Computed values

theta-Ni2Si (P63/mmc) | revTPSS | N(E) within ~0.2 eV of E_F 0.569 states/eV per atom
PtSSe (I212121), on the lattice of SnSSe | DFT (PBEsol) | N(E) within ~0.2 eV of E_F 0.958 states/eV per atom
Zr2V3Cr (R-3m) | DFT (PBEsol) | N(E) within ~0.2 eV of E_F 1.501 states/eV per atom
CuV2Se4 (C2/m) | DFT (r2SCAN) | N(E) within ~0.2 eV of E_F 0.660 states/eV per atom
TiTlBr6 (R-3) | DFT (r2SCAN) | N(E) within ~0.2 eV of E_F 0.450 states/eV per atom
ScAgNiGa (P63mc) | TM | N(E) within ~0.2 eV of E_F 0.549 states/eV per atom
In3GaAs3Bi (P4/mmm) | WC | N(E) within ~0.2 eV of E_F 0.529 states/eV per atom
YRu2Cd3 (P6/mmm), at 5 GPa | DFT (r2SCAN) | N(E) within ~0.2 eV of E_F 0.915 states/eV per atom
ZnCuHf2O6 (R3) | DFT-LDA | N(E) within ~0.2 eV of E_F 0.419 states/eV per atom | near-E_F spin polarization -99.01 % | largest local spin magnetic moment μ_spin 0.588 μ_B
CdSnN2 (I41/amd) | DFT (r2SCAN) | N(E) within ~0.2 eV of E_F 0.048 states/eV per atom | polycrystalline shear modulus in the Voigt-Reuss-Hill approximation 78.28 GPa | E_Hill 201.3 GPa | elastic stiffness c11 252.3 GPa | elastic stiffness c12 143.5 GPa | elastic stiffness c13 112.1 GPa
CoNi4 (I4/m), +3% shear strain between [110] and [001] | DFT (r2SCAN) | N(E) within ~0.2 eV of E_F 1.144 states/eV per atom | near-E_F spin polarization -75.47 % | largest local spin magnetic moment μ_spin 2.004 μ_B | energy difference ΔE with respect to the unstrained lattice 4.330 meV per atom | tangential stress 4.435 GPa
CaFe2Si2 (I4/mmm), -3% uniaxial strain along [001], other dimensions held | DFT (PBEsol) | N(E) within ~0.2 eV of E_F 0.895 states/eV per atom | near-E_F spin polarization -29.85 % | largest local spin magnetic moment μ_spin 0.531 μ_B | E_MCA (positive: easy axis, negative: easy plane) 0.000 meV per atom | MAE density (easy axis if positive) 0.001 MJ/m³ | M_orb for the most magnetic atomic species 0.014 μ_B
CrMoC2 (P-6m2) | v2-sregTM | N(E) within ~0.2 eV of E_F 0.268 states/eV per atom | mean Fermi speed 4.153 10⁵ m/s
Ta2W3Mo4 (P-3m1) | HISS | N(E) within ~0.2 eV of E_F 0.259 states/eV per atom
V2MoTe6 (C2/m) | DFT-LDA (remark: doubtful) | N(E) within ~0.2 eV of E_F 0.429 states/eV per atom
MnCoBi3 (Cmmm), on the lattice of MnRhBi3 | DFT (r2SCAN) | N(E) within ~0.2 eV of E_F 0.523 states/eV per atom | near-E_F spin polarization -22.25 % | largest local spin magnetic moment μ_spin 4.126 μ_B